Relaxed structures from a DFT study of these cases:
- C on O's site with added H near the interface of amorphous Al2O3 on amorphous InGaZn4O7
- C on O's site near the interface of amorphous Al2O3 on amorphous InGaZn4O7

They can include metastable forms and reference structures, such as a clean host or a free molecule. Learned potentials proposed many of the starting structures, and made any amorphous part.

A periodic cell (Al52CGa11HIn11O154Zn44, charge +5), relaxed in r2SCAN:
274
Lattice="11 0 0 0 11 0 0 0 25.5228" pbc="T T T"
O 2.233 0.249 0.006
Al 3.663 1.293 -0.001
Zn 3.565 4.266 0.031
O 5.49 3.744 0.111
Zn 0.601 1.256 0.17
Zn 2.46 6.824 0.178
Al 10.736 4.518 0.306
O 8.642 7.757 0.262
Zn 10.609 7.845 0.432
Zn 5.156 8.659 0.427
Ga 6.687 0.468 0.495
O 7.059 9.702 0.636
In 7.637 5.855 0.663
O 3.246 8.742 0.77
Zn 8.668 2.28 1.338
O 3.029 5.543 1.406
O 6.077 7.224 1.491
O 3.974 1.838 1.664
O 10.463 1.522 1.812
O 7.794 3.969 1.969
O 6.925 1.344 2.097
O 10.875 4.423 2.11
O 0.832 7.61 2.143
In 5.757 3.167 2.174
In 7.769 8.474 2.236
Zn 4.463 6.556 2.322
Zn 1.348 5.721 2.464
O 8.718 6.597 2.645
Zn 2.351 8.852 2.551
Zn 10.652 10.889 2.805
Ga 3.077 0.93 2.986
O 1.688 10.656 3.025
Zn 0.385 2.74 3.138
O 4.936 4.883 3.179
O 9.521 9.355 3.195
In 9.004 4.737 3.51
Zn 10.485 7.665 3.541
O 3.824 7.933 3.626
Zn 6.374 0.676 3.844
O 2.2 2.379 3.822
O 6.991 9.63 3.817
O 4.411 10.996 3.877
O 5.503 2.539 4.294
O 1.952 5.47 4.366
Zn 5.193 9.126 4.377
In 3.494 3.879 4.472
Zn 5.856 5.762 4.613
O 10.241 3.403 4.673
O 10.351 0.249 4.82
Ga 8.697 10.095 4.822
O 0.993 8.452 4.919
Zn 2.623 7.266 5.035
Zn 1.149 10.419 5.005
O 9.943 6.458 5.113
O 7.611 4.887 5.173
O 7.705 0.607 5.396
O 6.557 7.325 5.482
Zn 4.226 0.579 5.706
In 0.399 4.878 5.687
Zn 9.489 1.705 5.886
O 4.679 4.77 5.909
Ga 8.21 6.581 5.89
In 6.437 3.265 6.094
O 2.442 0.075 6.32
O 9.037 9.015 6.377
O 5.101 9.768 6.354
O 1.729 3.543 6.624
In 10.908 8.043 6.637
O 3.331 7.55 6.822
Zn 6.592 0.089 6.933
O 5.262 1.609 6.937
Zn 5.325 7.916 6.892
Zn 1.614 1.632 7.002
O 8.319 2.717 7.151
O 0.537 6.161 7.417
Zn 3.171 9.521 7.407
O 10.8 1.303 7.576
Zn 4.466 5.376 7.71
O 8.633 6.765 7.696
O 1.199 9.046 8.02
O 5.817 4.003 8.199
Zn 2.17 7.061 8.348
Ga 1.751 3.908 8.436
Zn 4.479 2.494 8.477
O 5.507 6.854 8.501
In 8.343 8.83 8.504
Zn 9.861 2.654 8.58
Zn 0.275 10.7 8.579
O 7.172 10.587 8.672
Zn 7.25 2.861 8.812
Zn 10.051 5.706 8.812
O 2.595 2.281 8.9
O 2.934 5.196 8.915
Zn 7.172 5.981 8.871
O 0.138 4.024 9.336
O 4.296 9.554 9.281
O 8.351 4.618 9.464
O 9.631 10.113 9.567
O 5.717 1.872 9.92
Zn 5.529 8.107 10.016
Zn 5.545 10.891 10.008
O 8.642 2.152 10.102
O 10.525 7.062 10.134
O 7.482 7.665 10.102
O 1.248 0.05 10.291
Ga 8.334 0.305 10.344
O 2.668 7.398 10.262
H 6.183 4.729 10.662
In 2.736 9.586 10.677
Zn 3.064 5.336 10.883
In 2.205 1.804 11.006
Ga 1.017 7.25 11.129
Ga 8.367 3.811 11.181
Zn 10.676 10.003 11.276
O 6.934 10.639 11.332
O 3.624 3.526 11.372
Zn 0.131 4.465 11.367
Zn 8.925 7.197 11.366
O 3.78 0.319 11.484
Ga 5.259 2.707 11.453
O 6.438 4.285 11.49
O 0.495 2.659 11.948
O 9.384 5.21 11.866
O 1.141 8.881 11.949
O 9.451 0.324 12.016
O 5.107 8.257 12.022
O 1.483 5.716 12.125
O 9.356 8.722 12.466
Ga 10.02 1.835 12.832
O 8.388 2.801 12.845
Zn 7.957 10.005 12.821
C 5.497 7.528 12.944
O 5.548 1.852 13.132
Zn 6.421 5.764 13.148
Al 4.105 0.646 13.183
O 2.896 1.816 13.574
Zn 10.857 8.704 13.632
Zn 9.556 5.539 13.822
O 7.983 6.599 13.929
O 2.767 7.532 13.935
Zn 1.323 2.886 13.983
Al 1.709 6.063 14.036
Ga 7.08 2.586 14.141
Zn 4.162 3.27 14.159
O 0.055 6.885 14.242
O 5.606 8.044 14.203
O 4.1 10.232 14.21
O 10.726 4.128 14.337
O 6.195 4.238 14.331
O 2.71 4.533 14.302
O 10.862 1.484 14.377
O 1.093 9.897 14.534
O 7.111 10.323 14.543
Al 2.669 9.178 14.639
Zn 4.1 7.126 15.308
Al 5.544 9.774 15.255
Al 0.223 0.164 15.417
Al 7.555 7.48 15.403
O 7.701 1.765 15.676
O 9.656 10.403 15.845
Al 8.008 0.035 15.898
O 4.795 3.069 16.046
O 1.572 5.971 15.953
Al 10.718 3.809 16.058
Al 5.936 4.621 16.134
Al 10.97 6.817 16.075
O 9.152 7.776 16.138
O 1.429 3.176 16.226
Al 2.613 4.531 16.194
O 4.219 5.55 16.295
O 6.597 6.315 16.305
O 3.284 8.735 16.261
O 6.492 8.729 16.517
O 5.343 0.033 16.576
O 10.078 5.399 16.654
O 0.907 0.501 16.919
O 7.461 4.084 16.972
O 0.492 8.31 16.968
Al 9.896 9.091 17.03
Al 4.901 1.696 17.135
O 9.827 2.84 17.177
Al 1.633 1.918 17.512
Al 8.011 2.418 17.476
Al 2.129 8.642 17.649
Al 8.647 5.21 17.671
O 7.759 10.9 17.675
O 3.322 1.455 17.899
Al 6.455 7.291 17.9
O 2.953 4.401 18.023
Al 3.68 5.962 18.008
Al 6.139 10.171 18.002
O 6.231 2.26 18.194
O 2.596 7.186 18.528
O 7.855 6.481 18.609
O 5.231 6.231 18.656
O 9.562 9.402 18.714
O 2.3 9.969 18.766
O 8.827 1.797 19.044
O 1.09 2.752 18.965
O 5.894 8.676 18.962
Al 10.233 2.952 19.121
Al 3.4 0.269 19.237
O 9.241 4.458 19.18
O 5.172 0.059 19.325
Al 9.015 0.066 19.291
Al 2.484 3.928 19.7
Al 5.865 2.966 19.753
O 1.161 5.25 20.005
O 4.046 2.954 20.145
O 0.786 8.333 20.1
Al 10.057 8.41 20.085
O 6.598 4.524 20.192
Al 8.269 5.519 20.238
O 10.731 0.205 20.257
Al 2.019 6.931 20.29
Al 5.341 5.733 20.353
Al 1.235 10.072 20.379
O 9.426 6.889 20.511
O 7.799 10.675 20.544
O 3.626 5.468 20.603
Al 5.063 8.525 20.566
O 2.513 0.322 20.761
Al 6.172 0.226 20.917
O 3.338 8.234 20.93
O 10.535 2.989 20.96
O 6.043 1.958 21.178
O 5.949 7.106 21.25
Al 0.504 4.398 21.392
Al 10.784 1.382 21.666
O 9.568 9.104 21.652
O 5.336 9.856 21.654
Al 4.428 2.507 21.878
O 2.144 3.746 21.918
O 8.379 5.516 22.084
O 1.848 6.571 22.102
Al 9.063 7.251 22.234
Al 8.46 10.4 22.241
O 1.014 9.973 22.331
O 9.26 1.061 22.489
Al 3.285 5.27 22.483
Al 2.406 0.231 22.551
Al 2.992 8.014 22.712
O 4.04 1.038 22.753
O 4.761 4.032 22.771
O 1.13 1.538 22.894
O 6.874 0.226 22.967
O 10.793 4.786 22.969
O 4.234 6.769 23.134
O 7.685 7.884 23.087
Al 6.01 7.195 23.162
O 10.468 7.445 23.317
O 7.577 3.328 23.401
Al 8.977 4.522 23.367
Al 10.68 9.258 23.387
Al 5.112 10.464 23.395
Al 7.923 1.601 23.51
O 3.303 9.77 23.478
Al 0.834 6.301 23.645
Al 1.657 3.181 23.7
O 9.033 9.906 23.909
Al 6.068 4.167 24.004
O 2.307 5.005 24.043
O 5.796 8.82 24.138
O 1.964 7.81 24.186
O 6.529 5.835 24.28
Al 7.785 8.86 24.614
O 3.045 2.648 24.669
Al 2.172 9.508 25.005
O 5.09 0.335 25.086
O 0.423 3.086 25.061
O 9.118 4.716 25.132
O 0.358 9.496 25.093
O 8.057 1.413 25.237
O 0.44 6.084 25.445

A periodic cell (Al52CGa11HIn11O154Zn44, charge +5), relaxed in r2SCAN:
274
Lattice="11 0 0 0 11 0 0 0 25.5228" pbc="T T T"
O 2.23 0.242 0.016
Al 3.659 1.286 0.008
Zn 3.562 4.255 0.04
O 5.484 3.724 0.116
Zn 0.595 1.246 0.173
Zn 2.463 6.812 0.173
Al 10.73 4.51 0.309
O 8.641 7.752 0.27
Zn 10.608 7.838 0.442
Zn 5.154 8.65 0.438
Ga 6.683 0.459 0.501
O 7.055 9.693 0.645
In 7.636 5.848 0.67
O 3.243 8.732 0.775
Zn 8.669 2.265 1.346
O 3.029 5.537 1.408
O 6.079 7.215 1.501
O 3.975 1.825 1.673
O 10.463 1.507 1.82
O 7.796 3.957 1.971
O 6.926 1.332 2.104
O 10.876 4.41 2.113
O 0.829 7.6 2.148
In 5.759 3.152 2.18
In 7.771 8.466 2.246
Zn 4.465 6.542 2.328
Zn 1.349 5.712 2.466
O 8.725 6.585 2.648
Zn 2.351 8.837 2.559
Zn 10.66 10.877 2.817
Ga 3.08 0.916 2.996
O 1.692 10.643 3.037
Zn 0.391 2.725 3.141
O 4.936 4.865 3.178
O 9.525 9.346 3.208
In 9.015 4.722 3.507
Zn 10.482 7.648 3.546
O 3.829 7.922 3.628
O 2.203 2.365 3.831
O 6.997 9.62 3.827
Zn 6.379 0.662 3.852
O 4.414 10.981 3.888
O 5.508 2.524 4.306
O 1.955 5.457 4.365
Zn 5.2 9.111 4.384
In 3.498 3.863 4.482
Zn 5.859 5.738 4.614
O 10.251 3.389 4.677
O 10.361 0.24 4.834
Ga 8.706 10.089 4.832
O 1.001 8.439 4.921
Zn 2.632 7.251 5.038
Zn 1.159 10.407 5.019
O 9.944 6.44 5.123
O 7.616 4.852 5.163
O 7.712 0.599 5.404
O 6.571 7.3 5.475
Zn 4.238 0.568 5.714
In 0.413 4.854 5.688
Zn 9.509 1.695 5.906
O 4.673 4.769 5.906
Ga 8.206 6.528 5.904
In 6.462 3.237 6.101
O 2.453 0.063 6.339
O 9.063 9.025 6.398
O 5.127 9.75 6.359
O 1.761 3.539 6.638
In 10.913 8.014 6.63
O 3.348 7.548 6.819
Zn 6.603 0.082 6.945
Zn 5.352 7.891 6.895
Zn 1.655 1.635 7.029
O 5.27 1.591 6.951
O 8.342 2.687 7.174
O 0.55 6.14 7.411
Zn 3.213 9.511 7.407
O 10.832 1.307 7.59
Zn 4.486 5.364 7.711
O 8.607 6.729 7.703
O 1.214 9.018 8.02
O 5.883 4.007 8.14
Zn 2.185 7.059 8.337
Zn 4.526 2.509 8.489
Ga 1.787 3.911 8.453
O 5.517 6.841 8.51
In 8.346 8.798 8.476
Zn 0.297 10.675 8.51
Zn 9.881 2.636 8.628
O 7.191 10.577 8.683
Zn 7.285 2.865 8.85
Zn 10.053 5.66 8.764
O 2.647 2.302 8.93
O 2.95 5.223 8.92
Zn 7.119 5.864 8.934
O 0.176 4.015 9.346
O 4.326 9.546 9.269
O 8.432 4.583 9.463
O 9.653 10.095 9.562
O 5.733 1.919 9.956
Zn 5.548 8.103 10.016
O 8.671 2.103 10.144
O 10.535 7.065 10.062
O 7.489 7.671 10.083
Zn 5.494 10.946 10.058
O 1.336 0.082 10.234
Ga 8.3 0.264 10.269
O 2.661 7.416 10.285
In 2.758 9.561 10.658
Zn 3.104 5.366 10.89
In 2.299 1.83 11.056
Ga 0.995 7.227 11.104
Ga 8.306 3.845 11.222
Zn 8.943 7.098 11.191
Zn 10.822 10.21 11.165
O 6.936 10.624 11.315
Ga 5.381 2.934 11.434
O 3.659 3.582 11.401
Zn 0.13 4.413 11.363
O 3.825 0.24 11.466
O 6.538 4.35 11.557
O 0.486 2.599 11.923
O 9.408 5.226 11.882
O 1.012 8.882 11.897
O 5.135 8.241 12.046
O 9.469 0.179 12.092
O 1.46 5.712 12.113
O 9.094 8.471 12.727
Ga 10.024 1.771 12.813
Zn 7.891 10.081 12.839
O 8.448 2.771 12.876
Zn 6.43 5.7 13.024
C 5.527 7.503 12.961
Al 4.16 0.654 13.144
O 5.554 1.893 13.122
H 8.648 7.755 13.314
O 2.886 1.806 13.438
Zn 10.881 8.715 13.578
Zn 9.553 5.499 13.84
O 2.719 7.546 13.916
Zn 1.332 2.864 13.98
Al 1.676 6.038 14.027
O 7.979 6.602 13.977
Ga 7.092 2.606 14.13
Zn 4.182 3.282 14.09
O 0.03 6.906 14.238
O 5.615 8.02 14.23
O 4.098 10.252 14.205
O 10.808 4.176 14.347
O 2.727 4.53 14.287
O 10.864 1.5 14.381
O 6.219 4.252 14.368
O 1.082 9.922 14.491
Al 2.658 9.199 14.626
O 7.091 10.301 14.579
Zn 4.058 7.122 15.273
Al 5.507 9.773 15.284
Al 0.213 0.17 15.413
Al 7.484 7.487 15.453
O 7.687 1.765 15.682
O 9.648 10.415 15.845
Al 7.994 0.04 15.914
O 1.563 5.945 15.94
O 4.72 3.089 16.041
Al 10.751 3.835 16.068
Al 5.924 4.623 16.139
Al 10.971 6.821 16.068
O 9.1 7.799 16.145
O 1.45 3.162 16.218
Al 2.652 4.507 16.179
O 3.265 8.748 16.245
O 4.216 5.575 16.295
O 6.599 6.301 16.362
O 6.431 8.72 16.549
O 5.323 0.04 16.591
O 10.058 5.417 16.646
O 0.922 0.487 16.907
O 7.452 4.083 16.979
O 0.476 8.318 16.951
Al 9.874 9.095 17.03
Al 4.881 1.71 17.128
O 9.838 2.855 17.163
Al 1.631 1.909 17.511
Al 8.014 2.431 17.465
Al 2.114 8.653 17.644
Al 8.626 5.225 17.671
O 7.747 10.87 17.682
O 3.315 1.455 17.911
Al 6.436 7.29 17.94
O 2.955 4.406 18.022
Al 3.665 5.975 18.003
Al 6.119 10.169 18.018
O 6.218 2.263 18.184
O 2.576 7.193 18.522
O 7.843 6.485 18.64
O 5.205 6.238 18.679
O 9.564 9.397 18.72
O 2.291 9.97 18.769
O 8.831 1.789 19.018
O 1.084 2.752 18.957
O 5.89 8.68 18.993
Al 10.23 2.954 19.113
Al 3.392 0.27 19.247
O 9.229 4.455 19.172
O 5.162 0.06 19.34
Al 9.007 0.059 19.294
Al 5.853 2.959 19.75
Al 2.48 3.93 19.694
O 1.155 5.245 20.005
O 4.035 2.951 20.149
O 0.779 8.33 20.104
Al 10.05 8.398 20.089
O 6.586 4.517 20.194
Al 8.264 5.511 20.245
O 10.722 0.203 20.262
Al 2.01 6.929 20.294
Al 5.328 5.723 20.369
Al 1.225 10.069 20.385
O 9.438 6.871 20.524
O 7.793 10.68 20.549
O 3.612 5.463 20.616
Al 5.054 8.516 20.586
O 2.502 0.317 20.768
Al 6.164 0.222 20.929
O 3.328 8.228 20.938
O 10.528 2.987 20.954
O 6.034 1.956 21.179
O 5.937 7.095 21.267
Al 0.498 4.395 21.395
Al 10.776 1.382 21.668
O 9.552 9.095 21.652
O 5.33 9.85 21.667
Al 4.421 2.504 21.881
O 2.132 3.741 21.929
O 8.364 5.51 22.089
O 1.835 6.566 22.108
Al 9.055 7.245 22.241
Al 8.455 10.398 22.243
O 1.004 9.965 22.337
O 9.255 1.06 22.494
Al 3.273 5.264 22.491
Al 2.398 0.225 22.558
Al 2.979 8.009 22.72
O 4.033 1.034 22.757
O 4.752 4.028 22.777
O 1.121 1.532 22.898
O 6.868 0.224 22.97
O 10.782 4.782 22.971
O 4.221 6.766 23.147
O 7.678 7.871 23.101
Al 6 7.187 23.176
O 10.458 7.442 23.326
O 7.57 3.322 23.407
Al 8.968 4.517 23.371
Al 10.674 9.253 23.397
Al 5.105 10.457 23.404
Al 7.917 1.595 23.517
O 3.294 9.765 23.485
Al 1.65 3.174 23.706
Al 0.822 6.295 23.651
O 9.025 9.901 23.912
Al 6.06 4.158 24.012
O 2.297 5 24.052
O 5.789 8.815 24.147
O 1.951 7.806 24.193
O 6.517 5.826 24.293
Al 7.781 8.853 24.622
O 3.035 2.64 24.679
Al 2.166 9.502 25.015
O 5.086 0.329 25.091
O 0.412 3.076 25.064
O 9.112 4.712 25.135
O 0.351 9.495 25.102
O 8.053 1.404 25.243
O 0.433 6.077 25.451

A periodic cell (Al52CGa11HIn11O154Zn44, charge +5), relaxed in r2SCAN:
274
Lattice="11 0 0 0 11 0 0 0 25.5228" pbc="T T T"
O 5.431 3.553 0.108
Zn 3.513 4.157 0.138
Zn 0.577 1.239 0.168
Al 10.647 4.486 0.293
O 8.683 7.812 0.328
Ga 6.699 0.498 0.485
Zn 10.649 7.826 0.522
Zn 5.232 8.795 0.488
O 7.099 9.736 0.637
In 7.651 5.9 0.703
O 3.324 8.744 0.731
O 3.09 5.677 1.218
Zn 8.666 2.288 1.357
O 6.087 7.277 1.513
O 3.874 1.893 1.66
O 10.45 1.505 1.813
O 7.777 3.955 1.987
O 6.925 1.329 2.108
O 10.856 4.39 2.093
Zn 1.347 5.784 2.149
In 5.753 3.13 2.186
O 0.778 7.647 2.184
Zn 4.466 6.565 2.297
In 7.78 8.483 2.274
Zn 2.346 8.806 2.461
O 8.677 6.562 2.639
Zn 10.615 10.865 2.783
Ga 3.021 0.909 2.957
O 1.657 10.614 2.956
Zn 0.366 2.736 3.135
O 4.889 4.849 3.112
O 9.511 9.336 3.256
In 9.016 4.714 3.516
Zn 10.469 7.63 3.593
O 3.787 7.918 3.572
O 6.969 9.646 3.821
O 4.391 10.996 3.795
Zn 6.378 0.652 3.855
O 2.151 2.311 3.901
O 1.918 5.441 4.223
O 5.481 2.498 4.299
Zn 5.134 9.142 4.26
In 3.45 3.879 4.434
Zn 5.887 5.667 4.539
O 10.249 3.378 4.694
O 10.347 0.271 4.813
Zn 2.578 7.206 4.941
O 0.955 8.401 4.926
Ga 8.707 10.09 4.867
Zn 1.126 10.338 4.91
O 9.903 6.388 5.084
O 7.599 4.781 5.174
O 6.606 7.258 5.355
O 7.672 0.556 5.465
Zn 4.194 0.569 5.64
In 0.421 4.906 5.635
O 4.659 4.765 5.841
Zn 9.429 1.703 5.9
Ga 8.19 6.468 5.905
In 6.413 3.175 6.108
O 2.384 0.09 6.192
O 4.975 9.69 6.224
O 9.103 9.057 6.432
Zn 1.411 1.671 6.488
O 1.744 3.547 6.581
O 3.261 7.54 6.732
Zn 5.263 7.802 6.651
In 10.94 8.076 6.688
O 5.253 1.485 6.941
Zn 6.49 10.892 6.92
O 8.281 2.669 7.204
Zn 3.122 9.527 7.311
O 0.528 6.173 7.38
O 10.807 1.394 7.53
Zn 4.489 5.308 7.664
O 8.624 6.716 7.684
O 5.779 3.906 8.113
O 1.186 9.153 8.052
O 5.54 6.831 8.321
Zn 2.207 6.947 8.251
Ga 1.766 3.747 8.424
Zn 4.478 2.387 8.468
In 8.471 8.752 8.539
Zn 9.811 2.686 8.585
O 6.831 10.047 8.589
Zn 0.286 10.839 8.56
O 2.926 5.112 8.812
Zn 10.044 5.676 8.772
Zn 7.225 2.9 8.873
O 2.651 2.241 9.03
Zn 7.124 5.943 8.96
O 4.169 9.653 9.156
O 0.154 4.009 9.308
Zn 5.724 8.454 9.383
O 8.376 4.595 9.45
O 9.543 10.263 9.548
O 5.703 1.901 9.994
O 10.439 7.138 10.031
O 7.448 7.624 10.1
Zn 5.434 10.949 10.114
O 8.629 2.163 10.177
O 2.584 7.347 10.159
O 1.177 0.077 10.336
Ga 8.357 0.363 10.546
In 2.615 9.542 10.506
Zn 3.063 5.388 10.737
In 2.273 1.763 11.075
Ga 0.94 7.197 11.051
Ga 8.313 3.87 11.212
Zn 10.64 9.982 11.231
Zn 0.164 4.378 11.329
Zn 8.89 7.142 11.344
O 6.91 10.604 11.349
O 3.795 0.162 11.456
Ga 5.327 2.93 11.456
O 3.626 3.646 11.456
O 6.535 4.299 11.613
O 9.451 5.207 11.862
O 1.094 8.827 11.882
O 0.525 2.596 11.958
O 4.991 8.056 11.956
O 9.432 0.263 12.134
O 1.438 5.699 12.053
O 9.319 8.665 12.455
C 5.404 7.201 12.583
Ga 10.06 1.806 12.831
O 8.52 2.865 12.942
Zn 7.89 9.884 12.874
H 3.173 4.425 12.956
Al 4.191 0.524 13.13
O 5.577 1.834 13.134
Zn 6.549 5.571 13.107
O 2.966 1.741 13.451
Zn 10.88 8.687 13.56
Zn 9.626 5.442 13.819
O 3.069 4.651 13.912
O 7.989 6.45 13.978
O 2.652 7.423 14.008
Ga 7.135 2.572 14.115
Zn 1.38 2.677 14.066
Al 1.591 5.87 14.075
O 4.106 10.106 14.173
Zn 4.26 3.051 14.26
O 0.225 4.348 14.272
O 0.047 6.906 14.308
O 10.856 1.489 14.406
O 6.198 4.166 14.468
O 1.064 9.884 14.528
O 5.753 7.914 14.596
Al 2.628 9.104 14.648
O 7.044 10.234 14.587
Zn 4.115 7.046 15.191
Al 5.486 9.617 15.34
Al 0.197 0.152 15.435
Al 7.408 7.444 15.363
O 7.67 1.743 15.675
O 9.595 10.456 15.846
Al 7.932 0.016 15.88
O 1.905 2.995 16.02
O 1.655 5.536 15.997
Al 10.655 6.972 16.026
Al 0.307 4.232 16.102
O 9.045 7.899 16.087
O 4.631 3.123 16.191
Al 6.026 4.619 16.224
O 3.224 8.71 16.282
Al 3.038 4.27 16.42
O 4.361 5.588 16.378
O 9.952 5.45 16.505
O 6.91 6.208 16.547
O 5.257 0.009 16.582
O 6.473 8.76 16.79
O 0.834 0.437 16.966
O 7.478 3.907 17.048
O 0.405 8.29 16.971
Al 9.847 9.174 17.032
Al 4.731 1.621 17.203
O 10.79 3.054 17.26
Al 1.403 1.985 17.505
Al 7.727 2.185 17.54
Al 8.506 5.274 17.587
O 7.645 0.079 17.671
Al 2.062 8.662 17.651
O 3.171 1.435 17.921
Al 6.082 10.169 18.049
Al 3.702 6.057 18.072
Al 6.54 7.398 18.076
O 3.117 4.428 18.192
O 6.057 2.236 18.265
O 2.528 7.207 18.545
O 9.041 1.837 18.724
O 9.479 9.428 18.706
O 5.225 6.404 18.771
O 7.93 6.562 18.77
O 2.199 9.957 18.804
Al 10.379 3.091 19.033
O 9.232 4.475 19.044
O 1.248 2.683 19.179
O 6.011 8.764 19.186
O 5.058 0.075 19.323
Al 9.069 0.141 19.288
Al 3.267 0.289 19.26
Al 5.756 2.995 19.82
Al 2.486 3.901 19.819
O 1.165 5.272 19.99
Al 9.948 8.305 20.035
O 0.689 8.35 20.117
O 6.563 4.53 20.163
Al 8.356 5.468 20.235
O 10.673 0.232 20.304
O 3.995 2.924 20.264
Al 1.932 6.962 20.3
Al 5.351 5.767 20.434
Al 1.147 10.066 20.417
O 7.789 10.907 20.499
O 9.656 6.699 20.612
O 3.647 5.472 20.701
Al 5.031 8.538 20.666
O 2.456 0.267 20.822
Al 6.112 0.252 20.867
O 10.452 3.096 20.928
O 3.292 8.238 20.964
O 6.011 1.968 21.227
Al 0.425 4.515 21.396
O 5.855 7.119 21.423
O 9.22 8.989 21.485
Al 10.747 1.488 21.641
O 5.314 9.913 21.681
O 2.05 3.804 21.936
Al 4.418 2.494 21.969
O 8.267 5.516 22.074
O 1.786 6.591 22.127
Al 8.453 10.457 22.184
Al 9.032 7.256 22.252
O 0.936 9.932 22.379
O 9.247 1.117 22.487
Al 3.208 5.264 22.503
Al 2.351 0.228 22.596
Al 2.855 8.073 22.714
O 3.995 1.036 22.829
O 4.702 4.04 22.834
O 1.087 1.558 22.87
O 6.885 0.223 23.011
O 10.712 4.83 22.993
O 4.12 6.826 23.331
Al 5.979 7.196 23.29
O 10.444 7.502 23.333
O 7.696 7.733 23.277
O 7.515 3.332 23.408
Al 8.901 4.539 23.36
Al 5.103 10.476 23.418
Al 7.908 1.616 23.521
Al 10.714 9.264 23.547
O 3.255 9.769 23.49
Al 1.579 3.203 23.696
Al 0.78 6.325 23.744
O 9.055 9.901 23.835
Al 6.014 4.13 24.067
O 2.243 5.03 24.063
O 5.784 8.852 24.148
O 1.874 7.837 24.234
O 6.378 5.805 24.419
Al 7.835 8.873 24.642
O 2.958 2.652 24.666
O 0.337 3.062 25.037
O 5.078 0.331 25.124
O 9.027 4.705 25.128
Al 2.17 9.498 25.064
O 8.083 1.426 25.244
Zn 3.183 6.777 25.181
O 0.349 9.546 25.216
O 2.23 0.256 25.518
Al 3.649 1.313 25.506
O 0.345 6.049 25.5
